First-principles data

r2SCAN with HSE06 band edges predicts that Bi3W on amorphous SiO2 (remark: a learned potential made the glass; doubtful) has a p-type barrier height of 5.16 eV.
r2SCAN+rVV10 with HSE06 band edges predicts that the cubic PbTe (100)/cubic PbTiO3 (100) interface has a VBM of PbTe relative to PbTiO3 of 2.11 eV and a CBM of PbTe relative to PbTiO3 of -0.215 eV.
r2SCAN+rVV10 with HSE06 band edges gives P4/nmm Bi2OS2(001) on Fdd2 PtF4(010) a VBM of Bi2OS2 relative to PtF4 of 2.13 eV and a CBM of Bi2OS2 relative to PtF4 of -0.229 eV.
r2SCAN+rVV10 gives a ZrSe3/phosphorene van der Waals heterostructure an interlayer adhesion energy of 17.2 meV/Å², an interlayer separation of 3.55 angstrom and an interfacial dipole step ΔV of -0.114 eV.
r2SCAN+rVV10 with HSE06 band edges gives the tetragonal ZnSiAs2 (110)/tetragonal MgAs4 (100) interface a VBM of ZnSiAs2 relative to MgAs4 of -0.291 eV and a CBM of ZnSiAs2 relative to MgAs4 of 0.000303 eV.
r2SCAN+rVV10 predicts that rhombohedral Y2C (0001) on a rhombohedral KTbS2 (10-14) substrate (remark: this method failed a lab check: work of separation) has a work of separation per unit area of 0.833 J/m².
r2SCAN+rVV10 predicts that Pnma Sb2S3(100) on F-43m GaP(110) has a work of separation per unit area of 0.369 J/m², a shortest distance across the interface of 2.50 angstrom and an interface dipole barrier of -0.621 eV.
r2SCAN+rVV10 gives hexagonal LaGa2 (10-11) on a rhombohedral AgScO2 (01-12) substrate, coincidence cell 2 (remark: this method failed a lab check: work of separation) a work of separation per unit area of 1.55 J/m².
r2SCAN+rVV10 with HSE06 band edges predicts that Cu3Au (111) on SrF2 (111) (fluorite structure) has an n-type barrier height of 3.68 eV.
r2SCAN+rVV10 gives tetragonal LuVO4 (100) on a zircon-type YVO4 (100) substrate a work of separation per unit area of 1.68 J/m², a shortest distance across the interface of 2.22 angstrom and an interface dipole barrier of 0.143 eV.
r2SCAN+rVV10 gives hexagonal CaIn2P2 (0001) on a cubic Si (110) substrate, coincidence cell 4 a work of separation per unit area of 2.13 J/m², a shortest distance across the interface of 2.57 angstrom and an interface dipole barrier of -0.386 eV.
r2SCAN+rVV10 predicts that Cr (110) on BeAl2O4 (100) (olivine structure) has an interface spacing of 1.67 angstrom.
r2SCAN+rVV10 with HSE06 band edges predicts that the orthorhombic LiC (011)/ferroelectric orthorhombic ZrO2 (100) interface has a VBM of LiC relative to ZrO2 of 0.820 eV and a CBM of LiC relative to ZrO2 of -0.0372 eV.
r2SCAN+rVV10 with HSE06 band edges gives the orthorhombic SrGd2O4 (100)/tetragonal Y2Ge2O7 (100) interface (remark: 4f levels left out) a VBM of SrGd2O4 relative to Y2Ge2O7 of 2.30 eV and a CBM of SrGd2O4 relative to Y2Ge2O7 of 1.56 eV.
r2SCAN gives Ti3TlC (Pm-3m) a bulk modulus K of 155 GPa.
r2SCAN with HSE06 band edges gives CoSi2 on top of AlGaAs2 (110) (remark: this method failed a lab check: a barrier's change between two contacts on one III–V crystal; this method failed a lab check: a barrier's change between two nitrides or other such compounds on Si or Ge) an n-type barrier height of 0.927 eV and a p-type barrier height of 0.813 eV.